First-principles data

[PET-MAD-S 1.6 (machine-learned potential)] GaIn5P6 (P31m) (remark: without LO-TO splitting): maximum zone-center phonon frequency (no LO-TO splitting) = 344 1/cm
[r²SCAN] Cs4AuHCl2 (P2/m) (remark: without LO-TO splitting): maximum zone-center phonon frequency (no LO-TO splitting) = 419 1/cm
[GGA-PBEsol] CaSrGaSi (Amm2) (remark: without LO-TO splitting): maximum zone-center phonon frequency (no LO-TO splitting) = 281 1/cm
[MACE-MPA-0 (machine-learned potential)] OsNb11 (Immm), at 6 GPa (remark: without LO-TO splitting): maximum zone-center phonon frequency (no LO-TO splitting) = 244 1/cm
[HSE] HfZrZnIn (I4/mmm), at 15 GPa (remark: without LO-TO splitting): maximum zone-center phonon frequency (no LO-TO splitting) = 244 1/cm
[GGA-PBEsol] SrPt4O8 (R-3m), on the lattice of SrNi4O8 (remark: without LO-TO splitting): maximum zone-center phonon frequency (no LO-TO splitting) = 605 1/cm
[MACE-MPA-0 (machine-learned potential)] TaPdSi (P-62m) (remark: without LO-TO splitting): maximum zone-center phonon frequency (no LO-TO splitting) = 368 1/cm
[r²SCAN] cubic perovskite TlMgF3, at 8 GPa (remark: without LO-TO splitting): maximum zone-center phonon frequency (no LO-TO splitting) = 481 1/cm